barium sulfide BaS7 in C2, monoclinic, element: Ba by r2SCAN, harmonic → RMS displacement of Ba along one axis at 298 K (r2SCAN) 0.166 Å
Sc7B8O3 in P-6m2, hexagonal by r²SCAN → shear elastic modulus 160 GPa, Young's modulus (Y) 375 GPa
tantalum tungsten boride Ta2WB2 in P4/mbm, tetragonal, (211)-oriented surface by r²SCAN → WF 4.25 eV
Zr3TiNb4O12N4 in P1, triclinic by HSE → high-frequency dielectric constant 6.61, frequency of the softest optical mode at the Brillouin-zone center 91 cm⁻¹, ω_max(Γ) with LO–TO splitting 860 cm⁻¹
barium thorium phosphide BaThP2 in R-3m, rhombohedral, temperature: 600, bands: hse06, carriers: electrons, doping: 19 by perturbation theory (r2SCAN) → electronic dielectric constant supplied to AMSET 11.1
tantalum tungsten molybdenum boride Ta5W2Mo2B2 in Cmmm, orthorhombic, (150)-oriented surface by r²SCAN → surface energy σ 3.53 J/m²
lead copper selenide Pb5Cu2Se6 in C2/m, monoclinic by HSE → E_form -0.51 eV/atom
terbium palladium oxide Tb2Pd2O7 in Fd-3m, cubic by HSE (remark: 4f levels left out) → theoretical direct band gap 3.05 eV
CuZn2Au3Si2Te8 in P-4, (103) surface by r²SCAN → surface energy σ 0.31 J/m²
calcium molybdenum oxide CaMo2O4 in Pnma, orthorhombic, temperature: 300 by Boltzmann equation in PET-OMat, on a structure that the potential relaxed and DFT didn't → average lattice thermal conductivity at room temperature from the Boltzmann transport equation with a machine-learned potential 6.88 W/(m K), largest principal value of the lattice thermal conductivity tensor at room temperature (machine learning interatomic potential, phonon BTE) 12.31 W/(m K), min. principal κ_L (300 K, BTE, MLIP) 3.28 W/(m K), highest-to-lowest directional ratio of lattice thermal conductivity κ_l at room temperature obtained by solving the BTE with a machine learning potential (MLP) 3.76, average isotopically pure lattice thermal conductivity at room temperature (BTE, machine-learning potential) 7.01 W/(m K), average phonon linewidth as a percentage of frequency at room temperature from a BTE calculation with a machine learning potential (MLP) 1.70 %
LiIn2Pb intermetallic in P4/mmm, tetragonal by r²SCAN → E_hull (compound itself excluded from the hull) 32 meV/atom, total DOS at the Fermi energy 0.34 per eV per atom
indium monosulfide in Pbca, orthorhombic, temperature: 600, bands: hse06, carriers: holes, doping: 19 by phonons at Γ and the response to a field (r2SCAN) → AMSET input static dielectric constant ε_0 12.8, effective polar-mode energy E_po 31 meV
Tb5YN4 in P-3m1 by r²SCAN → shear elastic modulus 49 GPa, Young's modulus (Y) 127 GPa
YAsO3 in P21/c, monoclinic by HSE → theoretical band gap E_g 3.97 eV
erbium cobalt silicide ErCoSi in Pnma, orthorhombic by r2SCAN+DMFT at 600 K with a fixed double counting (remark: with mostly assumed scattering) → paramagnetic-state power factor at 600 K from dynamical mean-field theory 0.1 μW/(cm K²), paramagnetic DMFT electronic thermal conductivity at 600 K 12.6 W/(m K)
Y3O4Br in Cmcm, orthorhombic, temperature: 300 by r²SCAN → r2SCAN Boltzmann-transport lattice thermal conductivity κ_l along the best-conducting direction at room temperature 7.49 W/(m K), isotope-pure κ_ph at room temperature, averaged over directions (BTE, r2SCAN) 5.94 W/(m K), 4ph scattering rate Γ_4ph normalised by the total rate for heat-carrying modes at room temperature (BTE with r2SCAN force constants) 6.0 %, phonon mean-free-path at a normalised accumulated thermal conductivity of 0.5 at room temperature (Peierls–Boltzmann equation, r²SCAN) 34.4 nm, BTE-calculated LTC along the a axis at room temperature using r2SCAN 7.49 W/(m K), BTE-calculated b-direction phonon thermal conductivity κ_ph at room temperature in r2SCAN 5.07 W/(m K)